DFT results

r²SCAN gives neutral antisite Al on the vanadium sublattice (next to 6 Al, 4 Cr and 4 V) in V₃Cr₂Al₂ (space group R-3m) (28-atom supercell) (remark: doubtful) a DOS within ~0.4 eV of EF of 0.539 states/eV per atom, a spin polarization near EF of 8.66 %, a net spin magnetization integrated over the cell of 5.387 μB and a largest local spin magnetic moment μ_spin of 2.433 μB.